Relaxed structures from a DFT study of a Ge vacancy near the interface of HfO2 on Ge(001)

They can include metastable forms and reference structures, such as a clean host or a free molecule. Learned potentials proposed many of the starting structures, and made any amorphous part.

A periodic cell (Ge87H4Hf37O86, charge +4), relaxed in r2SCAN:
214
Lattice="11.3521 0 0 0 11.3521 0 -0.0988 -0.4446 27.7928" pbc="T T T"
Ge 0.327 2.423 0.472
Ge 8.162 5.479 0.548
Ge 5.88 7.894 0.534
Ge 11.07 8.726 0.495
Ge 2.628 0.057 0.624
Ge 3.3 4.941 0.592
Ge 5.099 3.175 0.652
Ge 8.765 11.268 0.702
Ge 9.786 6.997 1.717
Ge 7.048 9.764 1.724
Ge 1.429 4.089 1.902
Ge 4.157 6.844 1.906
Ge 4.169 1.357 1.962
Ge 6.904 4.051 2.036
Ge 1.275 9.876 1.982
Ge 10.057 1.38 2.074
Ge 11.251 5.566 3.16
Ge 5.617 11.183 3.208
Ge 2.739 8.361 3.253
Ge 8.429 8.389 3.261
Ge 2.719 2.666 3.433
Ge 8.447 2.706 3.363
Ge 5.579 5.553 3.44
Ge 11.304 11.228 3.51
Ge 7.019 1.221 4.704
Ge 9.862 4.19 4.707
Ge 1.315 6.924 4.667
Ge 4.173 9.799 4.673
Ge 4.149 4.105 4.8
Ge 7.008 7.02 4.751
Ge 9.802 9.78 4.764
Ge 1.351 1.295 4.884
Ge 5.593 2.655 6.13
Ge 8.421 5.584 6.129
Ge 5.557 8.403 6.147
Ge 11.265 8.355 6.093
Ge 11.238 2.745 6.179
Ge 2.708 5.521 6.159
Ge 2.786 11.192 6.182
Ge 8.393 11.201 6.177
Ge 6.996 4.124 7.513
Ge 4.115 6.974 7.55
Ge 9.846 6.991 7.537
Ge 1.314 9.761 7.536
Ge 4.175 1.279 7.594
Ge 9.818 1.299 7.569
Ge 1.331 4.101 7.627
Ge 6.944 9.828 7.593
Ge 5.531 5.518 8.92
Ge 11.221 5.558 8.939
Ge 8.404 8.39 8.939
Ge 11.262 11.196 8.944
Ge 5.524 -0.133 9.033
Ge 8.406 2.744 8.954
Ge 2.69 8.369 8.989
Ge 2.747 2.642 9.063
Ge 6.961 1.343 10.339
Ge 6.974 6.954 10.285
Ge 4.126 4.169 10.438
Ge 9.853 4.162 10.362
Ge 1.267 6.952 10.42
Ge 4.084 9.76 10.437
Ge 9.777 9.877 10.397
Ge 1.299 1.159 10.47
Ge 11.297 2.731 11.721
Ge 8.408 5.615 11.705
Ge 10.961 8.197 11.713
Ge 5.565 8.325 11.71
Ge 8.376 -0.005 11.771
Ge 5.606 2.756 11.783
Ge 2.63 5.54 11.88
Ge 2.743 11.128 12.016
Ge 6.927 9.874 13.03
Ge 9.863 1.381 13.14
Ge 4.18 1.359 13.185
Ge 7.124 4.109 13.156
Ge 4.065 7.03 13.178
Ge 1.253 4.087 13.305
Ge 9.757 6.927 13.406
O 2.101 10.136 13.559
O 11.011 0.163 13.733
Ge 5.721 5.677 14.387
Ge 5.473 -0.2 14.482
Ge 10.724 4.998 14.528
Ge 8.042 8.351 14.522
Ge 3.083 8.887 14.523
Ge 8.985 3.239 14.552
Ge 2.654 2.53 14.651
O 6.605 7.24 14.803
Ge 0.678 11.022 15.108
O 4.319 9.992 15.338
O 1.675 1.232 15.481
H 6.336 0.429 15.589
O 2.064 8.329 15.819
H 11.126 5.329 15.955
O 3.56 2.841 16.134
O 5.78 5.256 16.13
O 8.537 3.044 16.244
O 7.85 8.844 16.225
O 3.126 5.596 16.283
O 8.354 6.009 16.692
Hf 6.505 7.196 16.945
O 4.655 7.984 17.273
Hf 2.237 6.98 17.355
O 4.47 0.717 17.482
O 5.835 3.055 17.541
Hf 7.516 4.238 17.492
Hf 4.084 4.352 17.518
O 2.338 10.671 17.456
O 8.391 0.472 17.557
Hf 2.519 1.384 17.614
O 10.264 8.733 17.698
Hf 4.293 9.966 17.66
O 0.409 6.064 17.792
O 6.298 10.347 17.858
O 0.362 0.917 17.981
Hf 6.433 1.173 18.048
O 2.165 3.377 18.074
Hf 9.801 6.781 18.108
Hf 8.349 9.822 18.096
Hf 0.551 10.063 18.271
O 5.985 5.713 18.46
Hf 9.87 1.479 18.648
O 7.789 7.781 18.57
O 3.002 5.725 18.812
O 1.847 8.467 18.846
O 8.015 2.649 18.931
O 10.516 3.491 18.852
O 8.502 5.226 19.019
Hf 0.899 4.412 19.172
O 10.001 10.722 19.217
O 2.854 1.235 19.732
O 4.157 9.936 19.67
O 4.32 3.737 19.816
O 5.843 0.903 19.925
Hf 6.952 6.484 20.032
O 10.25 6.825 20.01
O 7.721 10.188 20.049
O 1.083 10.585 20.068
Hf 9.045 3.854 20.485
O 6.08 8.167 20.612
O 9.993 1.666 20.709
O 1.2 3.022 20.701
Hf 4.45 2.061 20.838
Hf 3.487 5.447 20.775
Hf 2.528 9.145 20.792
O 1.325 5.577 20.857
Hf 5.843 10.256 20.863
Hf 1.303 1.025 21.155
Hf 9.382 10.41 21.213
O 3.429 7.366 21.277
O 7.895 5.331 21.37
O 5.422 5.759 21.489
O 10.507 4.52 21.68
Hf 10.929 6.782 21.874
O 0.901 8.364 22.006
O 9.454 8.588 21.967
O 4.211 9.531 22.142
O 8.102 3.007 22.151
O 2.088 10.768 22.208
O 10.943 -0.207 22.315
O 3.064 1.684 22.313
O 5.424 0.35 22.407
O 3.028 4.394 22.434
O 8.293 0.191 22.476
O 5.298 3.068 22.513
Hf 0.988 4.072 22.505
Hf 5.165 7.724 22.454
Hf 9.603 1.786 22.842
Hf 6.732 4.473 22.812
O 6.759 9.299 22.778
O 0.386 2.065 23.095
O 9.577 6.476 23.413
O 6.801 6.741 23.382
Hf 3.668 -0.141 23.466
O 0.775 5.869 23.467
Hf 0.67 9.779 23.477
Hf 8.377 8.177 23.744
Hf 3.787 3.265 23.918
Hf 6.765 -0.2 23.982
O 9.641 3.371 24.407
O 4.607 7.459 24.366
O 2.505 9.716 24.354
O 1.751 3.686 24.525
O 10.404 8.988 24.473
O 4.905 4.722 24.64
O 9.577 0.908 24.679
O 7.402 4.619 24.703
O 3.018 1.422 24.829
O 5.03 10.466 24.794
O 7.013 1.597 24.901
O 8.068 9.893 24.962
O 0.428 -0.193 25.081
Hf 1.011 1.744 25.126
Hf 9.351 5.372 25.078
Hf 6.109 6.291 25.322
Hf 1.449 5.697 25.428
O 8.132 7.019 25.514
Hf 3.659 8.771 25.701
Hf 9.86 10.525 25.667
Hf 8.584 2.308 25.832
O 2.209 7.439 25.879
O 11.013 5.653 26.138
O 11.016 2.326 26.606
O 5.28 7.787 26.677
O 2.64 4.711 26.758
O 8.633 0.497 27.017
H 5.464 2.324 27.035
O 8.661 4.098 26.953
H 0.277 7.912 26.971
O 3.329 9.942 27.276
O 1.495 0.861 27.557
O 6.686 5.99 27.592
O 9.889 9.682 27.632

A periodic cell (Ge87H4Hf37O86, charge +3, net moment 1 μB), relaxed in r2SCAN:
214
Lattice="11.3521 0 0 0 11.3521 0 -0.0988 -0.4446 27.7928" pbc="T T T"
Ge 0.297 2.421 0.456
Ge 8.135 5.482 0.531
Ge 5.849 7.902 0.523
Ge 11.068 8.722 0.466
Ge 2.607 0.065 0.591
Ge 5.078 3.179 0.641
Ge 3.277 4.941 0.627
Ge 8.764 11.246 0.686
Ge 9.782 6.99 1.687
Ge 7.041 9.752 1.717
Ge 4.152 1.348 1.937
Ge 1.409 4.067 1.914
Ge 4.154 6.842 1.921
Ge 6.891 4.045 2.02
Ge 1.269 9.876 1.956
Ge 10.053 1.359 2.069
Ge 11.237 5.564 3.149
Ge 2.729 8.368 3.245
Ge 8.433 8.373 3.246
Ge 5.6 11.177 3.188
Ge 8.442 2.7 3.346
Ge 2.709 2.638 3.432
Ge 5.585 5.544 3.445
Ge 11.312 11.211 3.51
Ge 7.005 1.213 4.676
Ge 9.856 4.186 4.694
Ge 1.302 6.928 4.652
Ge 4.178 9.786 4.67
Ge 4.148 4.082 4.785
Ge 7.03 7 4.751
Ge 9.804 9.759 4.759
Ge 1.354 1.275 4.899
Ge 5.604 2.647 6.129
Ge 2.706 5.518 6.117
Ge 11.25 8.327 6.115
Ge 5.585 8.395 6.136
Ge 8.376 11.19 6.142
Ge 11.231 2.747 6.168
Ge 8.438 5.572 6.153
Ge 2.797 11.171 6.195
Ge 9.769 1.309 7.526
Ge 7.012 4.105 7.535
Ge 4.143 6.938 7.5
Ge 1.307 9.746 7.535
Ge 4.223 1.25 7.599
Ge 1.322 4.128 7.59
Ge 9.851 6.954 7.602
Ge 6.986 9.798 7.591
Ge 5.551 5.514 8.934
Ge 2.726 8.318 8.925
Ge 11.188 11.206 8.877
Ge 2.761 2.675 8.97
Ge 8.406 2.729 9.011
Ge 11.262 5.535 9.011
Ge 8.423 8.4 9.001
Ge 5.599 11.193 9.05
Ge 1.273 1.217 10.276
Ge 6.97 6.946 10.333
Ge 7.017 1.295 10.445
Ge 4.158 4.113 10.408
Ge 9.881 4.108 10.439
Ge 1.345 6.939 10.406
Ge 4.135 9.699 10.351
Ge 9.837 9.851 10.428
Ge 2.493 10.964 11.654
Ge 0.008 2.63 11.798
Ge 5.502 2.637 11.837
Ge 8.465 5.653 11.75
Ge 5.476 8.27 11.8
Ge 0.102 8.566 11.785
Ge 8.454 -0.075 11.91
Ge 2.733 5.543 11.851
O 1.331 9.769 12.469
Ge 3.83 1.198 13.135
Ge 7.133 4.053 13.12
Ge 6.837 9.86 13.091
Ge 1.28 4.156 13.26
Ge 3.974 7.004 13.346
Ge 9.921 7.094 13.298
Ge 9.996 1.299 13.357
Ge 5.748 5.639 14.348
Ge 5.25 -0.21 14.448
Ge 9.041 3.287 14.525
Ge 10.745 5.105 14.458
Ge 8.091 8.351 14.489
Ge 2.569 2.633 14.73
O 6.715 7.162 14.768
Ge 0.248 0.292 15.106
Ge 2.187 10.018 15.415
O 4.048 10.089 15.396
H 6.056 0.549 15.524
O 1.354 1.633 15.732
H 11.195 5.32 15.893
O 1.764 8.397 15.927
O 3.603 2.846 16.139
O 5.852 5.207 16.099
O 8.626 3.042 16.229
O 7.913 8.808 16.218
O 3.186 5.64 16.298
O 10.868 11.025 16.571
O 8.416 5.966 16.675
Hf 6.553 7.166 16.892
O 4.756 8.024 17.21
O 2.258 10.69 17.214
Hf 2.191 6.985 17.34
Hf 7.531 4.198 17.439
O 5.848 3.043 17.55
Hf 4.135 4.41 17.532
O 8.348 0.493 17.61
O 4.44 0.713 17.577
Hf 4.378 9.953 17.669
Hf 2.533 1.469 17.773
O 0.416 6.053 17.762
O 6.314 10.354 17.794
O 10.247 8.623 17.901
Hf 8.387 9.827 18.047
Hf 6.43 1.179 18.088
O 2.234 3.437 18.107
Hf 9.777 6.674 18.136
Hf 0.451 10.021 18.218
O 5.911 5.714 18.418
O 0.594 1.099 18.604
Hf 9.889 1.51 18.638
O 7.783 7.75 18.553
O 10.521 3.571 18.835
O 2.978 5.741 18.839
O 1.934 8.48 18.781
O 8.06 2.659 18.928
O 8.392 5.213 18.99
Hf 0.917 4.469 19.193
O 9.998 10.756 19.215
O 4.171 9.942 19.654
O 2.954 1.208 19.8
O 4.357 3.735 19.876
O 5.881 0.902 19.965
Hf 6.893 6.482 19.992
O 10.305 6.456 20.035
O 7.705 10.154 19.989
O 1.079 10.453 20.027
Hf 9.095 3.942 20.467
O 6.051 8.175 20.586
O 10.013 1.712 20.682
O 1.242 3.036 20.692
Hf 3.491 5.428 20.803
Hf 2.538 9.141 20.764
Hf 1.192 0.999 20.916
Hf 4.514 2.075 20.943
O 1.335 5.559 20.906
Hf 5.854 10.266 20.871
Hf 9.324 10.38 21.197
O 7.936 5.423 21.349
O 3.429 7.358 21.281
O 5.434 5.768 21.482
O 10.517 4.402 21.805
Hf 10.966 6.721 21.91
O 9.436 8.533 21.897
O 0.895 8.35 21.994
O 8.098 3.047 22.081
O 4.196 9.553 22.123
O 2.06 10.844 22.129
O 10.905 -0.2 22.232
O 8.258 0.214 22.423
O 5.411 0.382 22.4
O 3.114 1.755 22.384
Hf 5.155 7.742 22.435
Hf 1.03 4.004 22.529
O 3.065 4.435 22.504
O 5.344 3.126 22.59
O 6.76 9.323 22.727
Hf 9.6 1.823 22.806
Hf 6.788 4.521 22.769
O 0.357 2.054 23.139
Hf 3.629 -0.096 23.427
O 9.58 6.46 23.423
O 6.783 6.762 23.374
Hf 0.649 9.823 23.403
O 0.777 5.831 23.47
Hf 8.374 8.159 23.718
Hf 6.75 -0.188 23.976
Hf 3.804 3.27 23.981
O 4.593 7.478 24.343
O 2.473 9.748 24.298
O 9.563 3.357 24.404
O 10.377 9.011 24.396
O 9.485 0.882 24.627
O 1.76 3.67 24.564
O 7.351 4.647 24.677
O 4.815 4.746 24.82
O 5.008 10.469 24.75
O 3.021 1.408 24.874
O 6.942 1.594 24.928
O 8.033 9.869 24.937
O 0.383 -0.188 25.046
Hf 1.022 1.731 25.142
Hf 9.32 5.363 25.093
Hf 6.066 6.3 25.322
Hf 1.44 5.696 25.435
O 8.127 7.021 25.502
Hf 9.831 10.521 25.627
Hf 3.634 8.799 25.651
Hf 8.544 2.285 25.823
O 2.192 7.456 25.83
O 10.991 5.657 26.127
O 10.971 2.31 26.589
O 5.234 7.802 26.671
O 2.549 4.74 26.827
O 8.618 4.094 26.93
H 0.285 7.914 26.945
O 8.614 0.476 27.003
H 5.435 2.335 27.021
O 3.296 9.963 27.226
O 1.475 0.875 27.523
O 6.663 6.005 27.577
O 9.881 9.669 27.596

A periodic cell (Ge87H4Hf37O86, charge +3, net moment 1 μB), relaxed in r2SCAN:
214
Lattice="11.3521 0 0 0 11.3521 0 -0.0988 -0.4446 27.7928" pbc="T T T"
Ge 0.314 2.484 0.448
Ge 8.177 5.508 0.537
Ge 5.897 7.926 0.524
Ge 11.057 8.779 0.471
Ge 2.635 0.123 0.564
Ge 5.121 3.238 0.647
Ge 3.322 4.987 0.599
Ge 8.734 11.329 0.705
Ge 9.784 7.051 1.695
Ge 7.042 9.812 1.72
Ge 4.17 1.415 1.924
Ge 1.427 4.149 1.88
Ge 4.158 6.912 1.891
Ge 1.264 9.961 1.926
Ge 6.914 4.114 2.035
Ge 10.058 1.436 2.053
Ge 11.256 5.64 3.138
Ge 8.437 8.449 3.249
Ge 2.738 8.464 3.202
Ge 5.611 11.249 3.185
Ge 8.465 2.778 3.346
Ge 2.726 2.726 3.406
Ge 5.588 5.628 3.426
Ge 11.308 11.288 3.488
Ge 1.308 7.046 4.614
Ge 4.167 9.877 4.648
Ge 7.022 1.298 4.665
Ge 9.867 4.271 4.684
Ge 7.014 7.09 4.741
Ge 4.147 4.189 4.772
Ge 9.798 9.853 4.754
Ge 1.356 1.361 4.854
Ge 5.61 2.744 6.092
Ge 11.257 2.833 6.136
Ge 2.715 5.669 6.083
Ge 8.437 5.666 6.12
Ge 11.257 8.434 6.093
Ge 5.564 8.495 6.118
Ge 2.784 -0.086 6.164
Ge 8.382 -0.065 6.151
Ge 4.192 1.37 7.542
Ge 9.828 1.387 7.515
Ge 7.006 4.208 7.497
Ge 1.32 4.282 7.515
Ge 4.12 7.083 7.527
Ge 1.313 9.843 7.53
Ge 9.834 7.073 7.553
Ge 6.937 9.911 7.572
Ge 11.243 -0.059 8.911
Ge 8.438 2.825 8.92
Ge 2.785 2.879 8.871
Ge 5.55 5.633 8.892
Ge 11.246 5.656 8.943
Ge 8.404 8.516 8.94
Ge 5.508 -0.056 9.013
Ge 2.68 8.443 8.995
Ge 1.307 1.483 10.185
Ge 7.007 1.394 10.28
Ge 6.938 7.091 10.285
Ge 4.156 4.269 10.393
Ge 9.833 4.271 10.357
Ge 1.245 7.048 10.434
Ge 4.017 9.903 10.446
Ge 9.829 9.906 10.4
Ge 8.379 0.016 11.735
Ge 2.705 0.256 11.72
Ge 11.291 2.8 11.687
Ge 5.714 2.868 11.688
Ge 8.411 5.762 11.695
Ge 5.488 8.433 11.746
Ge 2.631 5.599 11.845
Ge 11.229 8.503 11.87
Ge 9.895 1.356 13.113
Ge 4.312 1.499 13.07
Ge 7.211 4.167 13.083
Ge 6.947 9.899 13.054
Ge 4.056 7.034 13.223
Ge 1.283 4.121 13.288
Ge 9.835 7.022 13.281
Ge 1.309 -0.065 13.727
O 10.899 0.043 13.848
O 1.633 9.585 14.039
Ge 5.767 5.651 14.345
Ge 5.41 -0.201 14.432
Ge 9.049 3.26 14.505
Ge 10.741 5.083 14.465
Ge 8.098 8.336 14.498
Ge 2.755 2.553 14.585
Ge 3.022 8.741 14.723
O 6.665 7.204 14.773
O 1.84 1.037 15.076
O 4.243 10.01 15.317
H 6.186 0.479 15.58
H 11.141 5.409 15.894
O 5.81 5.204 16.09
O 3.434 2.738 16.203
O 8.543 3.026 16.185
O 2.208 8.265 16.178
O 7.877 8.791 16.226
O 3.112 5.514 16.377
O 8.393 5.936 16.701
Hf 6.555 7.125 16.902
O 4.8 7.969 17.282
O 8.378 0.406 17.542
O 4.44 0.65 17.523
O 5.822 2.984 17.501
Hf 7.515 4.166 17.46
Hf 2.155 6.821 17.514
O 2.297 10.605 17.47
Hf 4.079 4.268 17.566
Hf 4.278 9.895 17.632
Hf 2.493 1.298 17.669
O 10.283 8.656 17.701
O 0.348 0.846 17.932
O 0.359 5.921 17.886
O 6.288 10.307 17.872
Hf 6.417 1.104 18.04
Hf 9.777 6.712 18.129
Hf 8.336 9.758 18.081
O 2.158 3.302 18.167
Hf 0.552 9.976 18.306
O 5.982 5.62 18.443
Hf 9.862 1.391 18.626
O 7.797 7.71 18.576
O 7.999 2.572 18.909
O 10.497 3.384 18.885
O 3.033 5.635 18.903
O 8.493 5.144 19.018
O 1.787 8.364 18.956
O 9.993 10.655 19.197
Hf 0.864 4.292 19.257
O 4.128 9.849 19.658
O 2.838 1.161 19.75
O 5.839 0.835 19.924
O 4.338 3.657 19.869
Hf 6.931 6.406 20.012
O 10.203 6.771 20.047
O 7.719 10.116 20.051
O 1.055 10.527 20.099
Hf 9.008 3.768 20.482
O 6.06 8.09 20.603
O 9.974 1.553 20.708
O 1.196 2.937 20.771
Hf 2.516 9.072 20.829
Hf 5.826 10.179 20.832
Hf 4.454 1.971 20.87
Hf 3.485 5.363 20.85
O 1.297 5.508 20.911
Hf 1.282 0.948 21.209
Hf 9.377 10.387 21.203
O 3.41 7.291 21.333
O 7.863 5.252 21.363
O 5.413 5.697 21.523
O 10.485 4.405 21.681
Hf 10.93 6.722 21.879
O 9.463 8.577 21.985
O 0.89 8.302 22.058
O 4.208 9.473 22.146
O 8.078 2.933 22.157
O 2.079 10.693 22.231
O 10.94 -0.252 22.347
O 3.056 1.608 22.338
O 5.41 0.294 22.382
O 8.283 0.146 22.471
O 5.282 3.011 22.538
O 2.996 4.32 22.494
Hf 5.172 7.669 22.467
Hf 0.958 3.996 22.57
Hf 9.613 1.745 22.849
Hf 6.724 4.411 22.834
O 6.751 9.242 22.766
O 0.386 1.998 23.147
O 9.563 6.435 23.397
O 6.804 6.685 23.398
Hf 3.663 -0.195 23.47
O 0.734 5.792 23.512
Hf 0.641 9.732 23.514
Hf 8.373 8.146 23.736
Hf 6.76 -0.228 23.96
Hf 3.796 3.208 23.963
O 9.632 3.347 24.387
O 4.596 7.407 24.375
O 2.48 9.697 24.388
O 10.369 8.96 24.506
O 1.751 3.622 24.583
O 4.929 4.675 24.646
O 9.477 0.884 24.674
O 7.417 4.553 24.73
O 5.032 10.407 24.777
O 3.062 1.367 24.859
O 6.928 1.584 24.873
O 8.026 9.852 24.963
O 0.373 -0.214 25.103
Hf 9.369 5.343 25.081
Hf 1.058 1.686 25.217
Hf 6.115 6.258 25.337
Hf 1.448 5.667 25.457
O 8.142 6.976 25.511
Hf 3.66 8.745 25.706
Hf 9.8 10.521 25.672
Hf 8.498 2.33 25.791
O 2.203 7.416 25.888
O 11.013 5.633 26.173
O 10.986 2.341 26.582
O 2.687 4.711 26.747
O 5.304 7.801 26.659
H 0.223 7.967 26.927
O 8.569 0.528 27.002
H 5.481 2.418 27.019
O 8.666 4.095 26.957
O 3.33 9.965 27.247
O 1.529 0.963 27.472
O 6.682 6.002 27.582
O 9.85 9.729 27.634

A periodic cell (Ge87H4Hf37O86, charge +2), relaxed in r2SCAN:
214
Lattice="11.3521 0 0 0 11.3521 0 -0.0988 -0.4446 27.7928" pbc="T T T"
Ge 0.307 2.442 0.483
Ge 8.148 5.501 0.524
Ge 5.866 7.912 0.524
Ge 11.072 8.738 0.481
Ge 2.608 0.087 0.609
Ge 5.083 3.202 0.644
Ge 3.282 4.971 0.634
Ge 8.781 11.249 0.682
Ge 9.79 7.003 1.708
Ge 7.055 9.766 1.728
Ge 1.425 4.088 1.933
Ge 4.17 6.861 1.936
Ge 4.169 1.37 1.951
Ge 6.905 4.065 2.022
Ge 1.264 9.895 1.976
Ge 10.06 1.362 2.08
Ge 11.251 5.579 3.177
Ge 5.619 11.195 3.209
Ge 2.741 8.39 3.263
Ge 8.441 8.388 3.272
Ge 8.453 2.713 3.358
Ge 2.73 2.659 3.455
Ge 5.601 5.558 3.46
Ge 11.314 11.223 3.54
Ge 7.029 1.226 4.71
Ge 9.874 4.186 4.718
Ge 1.319 6.947 4.679
Ge 4.187 9.81 4.69
Ge 4.166 4.108 4.819
Ge 7.034 7.016 4.779
Ge 9.806 9.772 4.802
Ge 1.377 1.28 4.913
Ge 11.277 8.35 6.148
Ge 5.619 2.658 6.158
Ge 11.261 2.737 6.192
Ge 2.725 5.546 6.162
Ge 8.461 5.587 6.164
Ge 5.58 8.414 6.164
Ge 2.815 11.187 6.231
Ge 8.383 11.201 6.207
Ge 7.034 4.12 7.547
Ge 4.234 1.268 7.647
Ge 9.841 1.284 7.584
Ge 1.348 4.122 7.614
Ge 4.133 6.995 7.57
Ge 9.872 6.969 7.613
Ge 1.342 9.758 7.59
Ge 6.957 9.806 7.646
Ge 5.571 5.543 8.928
Ge 2.785 2.691 9.032
Ge 8.453 2.731 8.99
Ge 11.308 5.551 9.004
Ge 8.467 8.437 9.004
Ge 11.236 11.163 8.984
Ge 2.692 8.331 9.052
Ge 5.551 11.186 9.136
Ge 6.999 6.974 10.305
Ge 1.314 1.233 10.379
Ge 7.084 1.285 10.412
Ge 4.189 4.179 10.441
Ge 9.893 4.15 10.406
Ge 1.208 7.006 10.506
Ge 9.947 9.709 10.519
Ge 4.013 9.774 10.549
Ge 8.472 5.658 11.724
Ge 8.574 -0.072 11.838
Ge -0.017 2.678 11.781
Ge 5.683 2.738 11.77
Ge 2.664 5.561 11.847
Ge 5.593 8.36 11.758
Ge 2.636 -0.041 12.033
Ge 0.193 8.607 12.114
Ge 7.303 4.003 13.079
Ge 7.024 9.864 13.071
Ge 4.229 1.408 13.179
Ge 4.22 6.9 13.21
Ge 9.939 7 13.2
Ge 1.317 4.113 13.283
Ge 10.102 1.23 13.354
O 1.778 10.781 13.562
Ge 5.945 5.544 14.294
Ge 5.503 -0.196 14.437
Ge 10.77 5.068 14.437
Ge 9.152 3.189 14.509
Ge 8.209 8.3 14.477
Ge 0.57 0.115 14.702
Ge 2.727 2.622 14.665
O 6.768 7.149 14.722
Ge 3.733 8.317 15.193
O 4.269 10.096 15.298
O 1.61 1.414 15.511
H 6.32 0.467 15.576
H 11.176 5.34 15.872
O 2.163 8.282 15.959
O 0.009 10.482 16.023
O 5.941 5.173 16.069
O 3.543 2.927 16.204
O 8.635 3.007 16.221
O 7.897 8.794 16.208
O 3.198 5.725 16.425
O 8.412 5.978 16.67
Hf 6.614 7.137 16.832
O 4.763 8.118 16.752
Hf 7.501 4.156 17.344
Hf 1.964 6.915 17.442
O 8.35 0.463 17.52
O 4.472 0.767 17.456
O 2.348 10.75 17.477
Hf 2.46 1.454 17.627
O 5.81 3.08 17.603
Hf 4.045 4.41 17.625
Hf 4.279 10.112 17.576
O 0.232 5.959 17.815
O 10.205 8.568 17.886
O 6.284 10.354 17.898
Hf 0.474 10.111 18.028
O 0.394 1.074 18.073
Hf 6.441 1.177 18.05
O 2.111 3.431 18.124
Hf 8.342 9.803 18.058
Hf 9.672 6.669 18.204
O 5.683 5.875 18.373
Hf 9.843 1.485 18.611
O 7.713 7.732 18.56
O 1.757 8.454 18.794
O 8.002 2.604 18.934
O 10.411 3.52 18.922
O 2.775 5.727 18.925
O 8.194 5.183 18.952
O 9.987 10.729 19.064
Hf 0.814 4.394 19.261
O 4.13 9.895 19.575
O 2.863 1.26 19.731
O 5.808 0.915 19.906
O 4.27 3.803 19.871
Hf 6.735 6.461 19.963
O 7.744 10.18 20.029
O 1.04 10.606 19.96
O 10.129 6.247 20.132
Hf 8.936 3.954 20.453
O 6.002 8.183 20.557
O 10.075 1.437 20.681
O 1.209 3.023 20.74
Hf 2.475 9.21 20.688
Hf 5.838 10.272 20.784
Hf 4.422 2.076 20.854
Hf 3.364 5.465 20.859
O 1.157 5.545 20.988
Hf 1.224 0.985 21.082
Hf 9.437 10.534 21.134
O 7.781 5.395 21.331
O 3.344 7.403 21.263
O 5.312 5.791 21.503
O 10.353 3.981 21.884
Hf 10.927 6.823 21.9
O 9.476 8.625 21.855
O 0.88 8.366 21.965
O 7.958 3.012 22.052
O 4.192 9.589 22.058
O 2.074 10.777 22.137
O 10.977 -0.269 22.346
O 5.411 0.401 22.337
O 3.046 1.706 22.318
O 8.317 0.264 22.422
Hf 5.104 7.785 22.42
O 5.226 3.114 22.546
O 2.947 4.443 22.529
Hf 0.91 3.997 22.585
O 6.735 9.351 22.679
Hf 9.601 1.945 22.797
Hf 6.672 4.507 22.783
O 0.398 1.998 23.157
O 9.497 6.476 23.325
O 6.745 6.809 23.332
Hf 3.658 -0.105 23.405
O 0.61 5.82 23.5
Hf 0.665 9.766 23.465
Hf 8.346 8.218 23.622
Hf 6.768 -0.134 23.892
Hf 3.745 3.29 23.964
O 4.575 7.508 24.335
O 2.521 9.758 24.3
O 9.573 3.415 24.411
O 10.374 8.973 24.414
O 9.61 0.953 24.635
O 1.693 3.681 24.603
O 7.351 4.698 24.651
O 4.844 4.759 24.698
O 5.038 10.512 24.722
O 3.004 1.425 24.834
O 7.034 1.623 24.877
O 8.045 9.924 24.857
Hf 9.301 5.421 25.045
O 0.418 -0.251 25.116
Hf 0.998 1.686 25.171
Hf 6.082 6.349 25.288
O 8.102 7.082 25.442
Hf 1.38 5.704 25.459
Hf 9.822 10.53 25.606
Hf 3.624 8.801 25.671
Hf 8.607 2.298 25.84
O 2.154 7.477 25.771
O 10.937 5.701 26.154
O 10.964 2.327 26.616
O 5.228 7.808 26.67
O 2.558 4.815 26.83
O 8.612 4.126 26.905
O 8.626 0.473 26.986
H 5.437 2.366 27.019
H 0.304 7.925 26.971
O 3.278 9.975 27.233
O 1.492 0.911 27.525
O 6.687 6.033 27.557
O 9.881 9.669 27.575
